Crystal  Symmetry  System  Theory  DOS within ~0.4 eV of EF [states/eV per atom]
Y2CH2  P-3m1  Si substituting for C, 1 in 6  GGA-PBEsol  0.284
HfTeSe  P3m1  -  GGA-PBE  0.209